Computed values

Formula  Space group  Case  Method  Remark  Result  observed
LaBiS  #129  -0.8% biaxial strain in the (001) plane  vdW-DF-cx  doubtful: the k-mesh, or the interpolation on it, may be too coarse  average DOS within approximately ±0.2 eV of the Fermi level 0.100 states/eV per atom  -
CrNb2CN2  P-3m1  -  DFT (PBEsol)  -  average DOS within approximately ±0.2 eV of the Fermi level 0.344 states/eV per atom; degree of spin polarisation around EF -15.84 %; maximum atom-resolved spin moment 2.050 μ_B  -
Cd3SbBr3  #221  -  DFT (PBEsol)  -  E_f -0.55 eV per atom  -
Ti3O  R32  at 2 GPa  DFT (PBEsol)  -  average DOS within approximately ±0.4 eV of the Fermi level 0.715 states/eV per atom  -
B11 TiAu  -  +2% biaxial strain in the (001) plane  DFT-LDA  -  average DOS within approximately ±0.2 eV of the Fermi level 0.568 states/eV per atom; Fermi-surface average of vF 3.712 10⁵ m/s; energy difference ΔE with respect to the unstrained lattice 8.387 meV/atom; mean in-plane normal stress in the tension-positive convention 4.287 GPa  -
Hf4SnS3Se7  #156  -  DFT-LDA  doubtful: the gap is so narrow that the bands may be crossed or inverted  computed energy gap 0.11 eV  -
Li4In2Al2Se3S5  #1  +1% biaxial strain in the (100) plane  r2SCAN meta-GGA  -  electron effective mass 0.36 m_e  -
Y6WO12  #148  +2% uniaxial strain along [0001]  r2SCAN meta-GGA  doubtful  harmonic average of the effective mass of holes over crystal directions 2.214 m_e  -
WRu4  #87  -  DFT (PBEsol)  -  computed energy gap 0.00 eV  -
Hf6TiMnPd4  #107  +3% shear strain between [110] and [001]  DFT (PBEsol)  not the ground state  average DOS within approximately ±0.4 eV of the Fermi level 0.810 states/eV per atom; degree of spin polarisation around EF 8.45 %; maximum atom-resolved spin moment 3.034 μ_B; energy difference ΔE with respect to the unstrained lattice 3.042 meV/atom; σ_shear 1.962 GPa  -
TiTaRe3  #42  -3.6% biaxial strain in the (001) plane  PET-MAD-S 1.6 (machine-learned potential)  -  energy difference ΔE with respect to the unstrained lattice 47.76 meV/atom; mean in-plane normal stress in the tension-positive convention -15.40 GPa  -
Sb2Se2Te  #166  +2% uniaxial strain along [0001]  rVV10  -  energy difference ΔE with respect to the unstrained lattice 1.224 meV/atom; σ (uniaxial, tension positive) 0.639 GPa  -
VCrO2  #166  spins parallel  WC  -  maximum atom-resolved spin moment 1.987 μ_B  -
CsCl-type BaO  Pm-3m  -  AFQMC  -  E_coh 4.823 eV per atom  BaO (Fm-3m): cohesive energy = 5.09 eV per atom
IrAl8  #139  -0.75% biaxial strain in the (110) plane  TASK  -  average DOS within approximately ±0.2 eV of the Fermi level 0.380 states/eV per atom  -
GeC  R3m  on the lattice of SiC  LAK  -  computed smallest direct gap 4.321 eV  -
KNaSrCaI6  #146  +2% uniaxial strain along [11-20], other dimensions held  AM05  -  computed energy gap 4.31 eV  -
SiO2  P6322  -2.4% uniaxial strain along [11-20], other dimensions held  DFT (PBEsol)  -  computed energy gap 5.53 eV  unstrained SiO2 (amorphous, fused silica): band gap = 8.9 eV
Zr2OsSi2  #12  on the lattice of Zr2FeSi2  r2SCAN meta-GGA  -  compression modulus 230 GPa  -
Mg2ScNi9  R-3m  +2% biaxial strain in the (0001) plane  r2SCAN meta-GGA  -  a-axis length 4.829 Å; unit-cell edge length c 23.08 Å; density 6.646 g cm⁻³; ⟨dNN⟩ 2.478 Å; shortest Sc nearest-neighbour distance 2.788 Å; longest center-to-vertex distance in the Sc coordination polyhedron 3.296 Å  -
TiAl2  #141  +1.5% biaxial strain in the (001) plane  DFT (PBEsol)  -  average DOS within approximately ±0.4 eV of the Fermi level 0.465 states/eV per atom; energy difference ΔE with respect to the unstrained lattice 4.789 meV/atom; mean in-plane normal stress in the tension-positive convention 3.391 GPa  -
δ-VPO5  -  -1% uniaxial strain along [001]  WC  doubtful  harmonic average of the effective mass of holes over crystal directions 5.518 m_e  -
Hg3Zn2Se5  #160  -  PET-MAD-S 1.6 (machine-learned potential)  -  compression modulus 51 GPa  -
InBSbAs  #25  -  LDA (VWN)  -  average DOS within approximately ±0.4 eV of the Fermi level 0.190 states/eV per atom  -